1. trigonal Cd1 Mn1 N2 P2 Sn2 (space group P3m1, No. 156), 1 + 1 superlattice: DFT-PBE electronic density of states near the Fermi level (within about 0.4 eV) 0.437 states/eV per atom, spin polarisation in the vicinity of the Fermi level 0.79 %, maximum local spin moment 1.699 Bohr magnetons
2. GaSe (gallium selenide), ultrathin sheet: hybrid DFT (HSE06) theoretical bandgap energy 3.01 eV
3. Ga1 In1 Te2, ultrathin sheet, two layers, turned 180°, Te over Te: PBEsol+D3 (remark: doubtful) EA 4.03 eV
4. ZrWN2 (space group P-6m2), 2 + 2 superlattice: DFT-PBEsol V/N 10.9 Å³ per atom
5. rhombohedral Sr2N (strontium subnitride) (space group R-3m, No. 166): DFT-PBEsol E_form -0.64 eV atom⁻¹
6. monoclinic F2 Lu1 N1 P1 Sb1 (space group Pm, No. 6), 2 + 2 superlattice: DFT-PBEsol (remark: doubtful: it includes the strain energy of another functional's geometry) E_form -1.63 eV atom⁻¹
7. NaLiTaNbO6 (space group R3), 1 + 1 superlattice: MACE-MPA-0+D3(BJ) (machine-learned potential) C44 60.93 GPa, highest Γ-point phonon frequency of the simulation cell 912.1 1/cm, Hill-averaged Poisson ratio 0.259, polycrystalline P-wave velocity 5.947 km s⁻¹, polycrystalline shear wave velocity 3.393 km s⁻¹, Debye temperature derived from elastic moduli 497.5 K
8. trigonal As2 Ga1 In2 Sb1 (space group P3m1, No. 156): optB88-vdW (remark: doubtful: it includes the strain energy of another functional's geometry) E_form -0.18 eV atom⁻¹